We ran ωB97M-V//ωB97X-D3(BJ) on the gas-phase dissociative ionization e⁻ + ZnH(NMe2) → Zn(NMe2) + H⁺ + 2 e⁻ (remark: not checked against measurements) and found that its 0 K thermochemical limit for the reaction is 16.97 eV.

When Cl on O's site in amorphous InGaZnO4 of low density (5.53 g/cm³) (at an O site originally bonded to In at 2.14 Å, In at 2.18 Å, In at 2.25 Å, In at 2.26 Å, Fermi level at the conduction band minimum, against ½Cl2 and ½O2) is calculated with r2SCAN meta-GGA (remark: a learned potential made the glass; not checked against measurements; one site in one model), the E$_f$ (q = +1) is 0.67 eV.

We ran r²SCAN+SOC + Boltzmann transport with a constant mean free path on tetragonal Hf$_3$Ir$_5$B$_2$ (hafnium iridium boride) [#127] (at the r2SCAN equilibrium geometry) (remark: not checked against measurements) and found that its Δρ$_⊥$/ρ$_0$ (orbital, averaged over three axes, Bλ = 100 T·nm) is 1.0 %, its Δρ$_⊥$/ρ$_0$ (orbital, averaged over three axes, Bλ = 1000 T·nm) is 67 %, its ordinary (orbital) longitudinal magnetoresistance averaged over three axes at a field–mean-free-path product of 100 T nm is 0.37 % and its ordinary (orbital) longitudinal magnetoresistance averaged over three axes at a field–mean-free-path product of 1000 T nm is 14 %.

When the reaction Al(CH3CH(CH2)CH3)2(Cp)* → Al(CH3CH(CH2)CH3)2* + (Cp)* on Al/Co-terminated CoAl(110) is calculated with RPBE//rev-vdW-DF2 (remark: this method puts whole depositions too far uphill), the ΔE of reaction with adsorbates at infinite separation is -0.13 eV.

We ran PBEsol on HSE06 geometries on the Cu$_\text{Zn}$ defect in wurtzite zinc(II) oxide (charge 0, spin 1/2, about Cs symmetry, nucleus: Cu with 4 O at 1.89 to 2.01 Å, part of the defect and with the most spin) (remark: not checked against measurements; not a gapped ground state in this method; its structure isn't quite that of the measured centre) and found that its C$_Q$(⁶³Cu) is -92.5 MHz.

We ran transition-state theory on RPBE//r²SCAN+rVV10 on the etch step (*O)SiF3 + H2S(g) → *OH + SiF3(SH)(g) (H2S breaking the last Si-O back bond; once the site has reacted with 2 HF) on α-cristobalite SiO2(101) with 4.9 single silanols per nm² (1.63 nm² cell) (remark: r2SCAN+rVV10 missed its lab check on barriers) and found that its log10 of the reaction rate per free site in s⁻¹ from the gas phase at 1 Torr and 25 °C is -30.7, its log10 of the reaction rate per free site in s⁻¹ from the gas phase at 1 Torr and 250 °C is -17.0, its log10 of the reaction rate per free site in s⁻¹ from the gas phase at 1 Torr and 600 °C is -9.5 and its log10 of the elementary-step rate constant in s⁻¹ from the adsorbed state at T = 25 °C is -22.6.

We ran r²SCAN on r²SCAN+rVV10 geometries on 2H-MoS$_2$ (space group P63/mmc) doped with 2.3×10²¹ cm⁻³ rhenium occupying 12.5% of the molybdenum sites (bulk layered structure, periodically repeated neutral impurities, r2SCAN+rVV10 lattice of the pure host, spin-orbit coupling not included) (remark: not checked against measurements) and found that its no. of mobile electrons per dopant atom is 1.

We ran LC-ωPBE-D3(BJ)/SMD//B3LYP-D4 on the GeF$_3$-GeH$_3$ + H$_2$O$_2$ reaction in water (Ge–Ge bond oxidation, Ge cluster model) (stepwise oxidative pathway, 1 M etchant, 3 added explicit waters) (remark: this method missed its lab check; the change with temperature is unreliable; B3LYP-D4 and ωB97M-V disagree, so the saddle may be misplaced; ωB97M-V's barriers for Ge and SiGe are far above those from measured etch rates) and found that its log10 of the Eyring rate constant per bond (s⁻¹) at 80 °C and 1 M etchant is -6.4.